First-principles data

crystal & space group & theory & calculated band gap [eV] \\
\hline
tetragonal Ca8As5Br & I-4, tetragonal & HSE & 2.12 \\
CaEu(OH)2I2 & Cm & HSE & 2.80 \\
orthorhombic Rb7O2I3 & Cmmm, orthorhombic & HSE & 1.92 \\
orthorhombic PtV3C & Imma, orthorhombic & r²SCAN & 0.00 \\
Ba2SrUAs4 & P2/m & HSE & 0.00 \\
tetragonal GaHg2AgS4 & I-42m, tetragonal & HSE & 1.19 \\
cubic WSI & F-43m, cubic & r²SCAN & 1.33 \\
cubic CoTiLiGe & F-43m, cubic & HSE & 1.85 \\
tetragonal CrMnCoO4 & P4_122, tetragonal & HSE & 3.16 \\
trigonal CaBa2Te3 & P-3m1, trigonal & HSE & 2.18 \\
cubic LaNaFr2Br6 & Fm-3m, cubic & HSE & 5.46 \\
TlUH2Br8 & P-1 & HSE & 2.65 \\